Calculations on Y2PtAs2 [#186] with DFT (r2SCAN) yield an enthalpy of formation of -1.5 eV atom⁻¹.